Within optB88-vdW//rev-vdW-DF2, the reaction AlH3(N(CH3)3)* → AlH3* + N(CH3)3* on Mo(110) precovered with 5.3 I per nm² (1.12 nm² of surface per periodic cell) (remark: the same calculation in rev-vdW-DF2 missed its lab check on clean surfaces' barriers; it may split as it lands; the layer rearranges into a higher form than its reference, and a lower one may exist; no saddle, and the path may rise further) is found to have an energy of the proposed path's top above the adsorbed reactant of 1.67 eV.
O2* → 2 O* on CH2CHCH2-precovered Ir(211) (1.8 CH2CHCH2/nm²) (1.09 nm² of surface per periodic cell) was studied in rev-vdW-DF2 (remark: this method missed its lab check on clean surfaces' barriers; no saddle was found on the path), where its energy of the proposed path's top above the adsorbed reactant equals 0.00 eV and its energy of the proposed path's top above the separately adsorbed products equals 2.45 eV.